3C-SiC, beryllium at the silicon position (Be_{Si}), 3C polytype, charge 0, spin 1, about C2v symmetry, nucleus: Si with 4 C at 1.87 to 1.90 Å, 1.87 Å from the atom with the most spin, mean of 2 alike; PBEsol on HSE06 geometries; integrated spin magnetization in the atom's Voronoi volume 0.012 electrons
monoclinic HfO2, pair made of lanthanum at the hafnium position and interstitial lithium (La_{Hf}–Li_{i}), charge +2, spin 1, about C1 symmetry, nucleus: La with 7 O at 2.29 to 2.44 Å, part of the defect, 2.38 Å from the atom with the most spin; hybrid DFT (HSE06); integrated spin magnetization in the atom's Voronoi volume 0.037 electrons; spin-up minus spin-down s occupation in the atom's PAW sphere 0.005 electrons; integrated p spin density inside the atomic PAW sphere 0.025 electrons; d-orbital spin population in the atom's PAW sphere 0.004 electrons; f component of the site's PAW-sphere spin magnetisation 0.005 electrons